| formula | symmetry | case | theory | smallest-magnitude principal value of the ¹⁷O hyperfine tensor [MHz] | ¹⁷O HFC principal value Aii (second largest in magnitude) [MHz] | largest-magnitude principal value of the ¹⁷O hyperfine tensor [MHz] | core correction A1c to the ¹⁷O Fermi-contact hyperfine coupling [MHz] |
|---|---|---|---|---|---|---|---|
| baddeleyite-type hafnium dioxide | - | pair made of an O vacancy defect and Hf-site Mg (Vac_O–Mg_Hf), charge -1, spin 1/2, on the O site with 3 Hf at a mean 2.08 Å, about C1 symmetry, nucleus: O with 2 Hf at 1.98 to 2.07 Å and 1 Mg at 2.03 Å, 3.94 Å from the atom with the most spin | HSE06 hybrid DFT | -7.57 | -7.58 | -10.9 | 0.64 |
| alpha-Al2O3 | R-3c | Ga on Al's site, charge +1, spin 1/2, about C1 symmetry, nucleus: O with 4 Al at 1.89 to 2.08 Å, 2.4 Å from the atom with the most spin | HSE06 hybrid DFT | 14.4 | 14.5 | -134 | 41.6 |